Simulation summary

With r2SCAN+rVV10 with HSE06 band edges, we obtain for an As-on-Se substitution (As_{Se}) in Ge4Se9 (#29) (Wyckoff site 4a, x = 0.15, y = 0.3, z = 0.09) a ZPL (h⁺ capture at q = -1) of 1.37 eV, a relaxation energy for hole capture in charge state -1 of 0.26 eV, an average phonon energy for hole capture in charge state -1 of 28 meV, a classical barrier for nonradiative hole capture in charge state -1 of 1.18 eV, a luminescence peak if a centre of charge -1 captures a hole radiatively of 1.11 eV and an emission FWHM at 300 K for hole capture in charge state -1 of 0.29 eV.
Calculations on Ag vacancy in SrLaAgSe2S (Cmcm) (in the growth that favours it most) with r2SCAN+rVV10 with HSE06 band edges yield a formation energy for E_F in the middle of the band gap of 0.34 eV.
With r2SCAN, we obtain for a dilute Si solute in CoRu (Pmma) (remark: it replaces Co) a solution energy E_sol at solute saturation of 0.14 eV and a volume change of the host lattice of 1.4 Å³ per solute atom.
With r2SCAN with HSE06 band edges, we obtain for a vacant In site (Va_{In}) in AgIn5S8 (#216) (4c position, (x, y, z) = (0.25, 0.25, 0.25)) (remark: further charges may be stable) a (+1/-3) charge transition level above the VBM of 0.65 eV and a (+1/-3) charge transition level below the CBM of 0.29 eV.
With r2SCAN with HSE06 band edges, we obtain for H at an interstitial site (H_{i}) in FePS (#14) a (+1/0) charge transition level above the VBM of 1.09 eV and a (+1/0) charge transition level below the CBM of 0.10 eV.
With r2SCAN with HSE06 band edges, we obtain for H at an interstitial site (H_{i}) in V2Te2O9 (#14) a number of unpaired spins in charge state +1 of 0.00 and a number of unpaired spins in charge state 0 of 1.
With HSE06, we obtain for Be on Ga's site in beta-Ga2O3 (C2/m) (remark: shallow levels aren't counted) a highest stable q of 1 e and a lowest stable charge state of -1 e.
Calculations on a F antisite on the O site (F_{O}) in KBOF2 (#14) (4e site at (0.2, 0.14, 0.3), most favorable growth conditions for the defect) with r2SCAN with HSE06 band edges yield an E_f(q = +1, E_F = E_VBM) of -3.10 eV, an E_f(q = 0, E_F = E_VBM) of 2.90 eV and an E_f(q = -1, E_F = E_VBM) of 8.43 eV.
With r2SCAN+rVV10, we obtain for Ba2NiCu (#160) a layer thickness between outermost atomic planes of 4.02 Å, a layer strain upon isolation from the bulk of 0.3 %, a bulk interlayer spacing of 8.32 Å and a shortest interatomic distance between layers of 4.91 Å.
With r2SCAN, we obtain for the vacancy-vacancy pair (Va_{Si}–Va_{N}) in beta-silicon nitride (remark: v_Si can rearrange into a lower defect) a pairing energy for (Va_{N}–Va_{Si})[+2] from Va_{N}[+2] + Va_{Si}[0] (> 0 is attractive) of 3.97 eV, a pairing energy for (Va_{N}–Va_{Si})[+1] from Va_{N}[+1] + Va_{Si}[0] (> 0 is attractive) of 3.69 eV, a pairing energy for (Va_{N}–Va_{Si})[0] from Va_{N}[+1] + Va_{Si}[-1] (> 0 is attractive) of 3.91 eV, a pairing energy for (Va_{N}–Va_{Si})[-1] from Va_{N}[+1] + Va_{Si}[-2] (> 0 is attractive) of 4.04 eV and a pairing energy for (Va_{N}–Va_{Si})[-3] from Va_{N}[-1] + Va_{Si}[-2] (> 0 is attractive) of 5.40 eV.
Calculations on Li on Be's site in Be2SnSiAs4 (I-4) (site 2c at 0 0.5 0.25) with DD-RSH-CAM yield a (0/-1) charge transition level above the VBM of 0.03 eV and a (0/-1) charge transition level below the CBM of 1.31 eV.
With DD-RSH-CAM, we obtain for H at an interstitial site (H_{i}) in BiGaTe (#8) a (+1/-1) charge transition level above the VBM of 0.94 eV and a (+1/-1) charge transition level below the CBM of 0.66 eV.
With HSE06, we obtain for the vacancy-N pair (Va_{O}–N_{O}) in monoclinic zirconia a metastable (+5/+4) charge transition level above the VBM of 1.22 eV, a metastable (+5/+4) charge transition level below the CBM of 3.98 eV, a metastable (+4/+3) charge transition level above the VBM of 1.48 eV, a metastable (+4/+3) charge transition level below the CBM of 3.72 eV, a metastable (+3/+2) charge transition level above the VBM of 1.71 eV and a metastable (+3/+2) charge transition level below the CBM of 3.50 eV.
With r2SCAN, we obtain for the (001) surface of LaMn2Si2B (P4/mmm) (ending in Si over Mn2B) a work function Φ of 4.7 eV.
With HSE06, we obtain for the Y-Mg pair (Y_{Hf}–Mg_{Hf}) in ordered Hf0.5Zr0.5O2 (#7) (ordered mixed crystal) (remark: Mg_Hf–Y_Hf(-3) can rearrange into a lower defect; Mg_Hf–Y_Hf can rearrange into a lower defect) a μ_spin(q = -3) of 0 Bohr magnetons.
Calculations on the YMnRuSi2(001) surface (#119) (terminated by a half-occupied layer of Y over Si) with r2SCAN yield a surface energy per unit area of 2.0 J m-2.